Q: What does r²SCAN molecular dynamics give for the recoil ejection of GaF2 from the surface of reconstructed OH-terminated amorphous InGaZnO₄ surface with 6.9 HF/nm² added (kick along the outward normal to the group GaF2 as a whole, which has 2 Ga-O bonds to the surface and whose Ga lies 1.08 Å below the highest atom, 1.16 nm² cell at 0 K, one trajectory after a recoil of 11.92 eV) (remark: a learned potential made the glass)?
A: The highest force resisting detachment of GaF₂ from the surface is 5.28 eV/Å, the Δz of GaF₂ at F_max is 1.02 angstrom, the angle of departure from the surface normal as the recoiling GaF₂ comes clear is 16 deg, the lateral center-of-mass kinetic energy of GaF₂ upon detachment from the surface is 0.07 eV, the rotational and vibrational kinetic energy of GaF₂ on leaving the surface is 0.05 eV and the instantaneous kinetic energy of the substrate atoms as the GaF₂ breaks clear is 1.71 eV.